First-principles data

At the DFT (r2SCAN) level, the lanthanum palladium arsenide LaPd4As3 (P4/mmm) (remark: metallic, and in good metals electrons carry most of the heat) shows a ratio of bulk to shear moduli (K/G) of 3.80, a compressional wave velocity of 4.29 km/s, a shear wave velocity of 1.89 km/s, a mean acoustic wave velocity of 2.14 km/s, a characteristic Debye temperature Θ of 240 K and a minimum phonon thermal conductivity of 0.64 W m-1 K-1.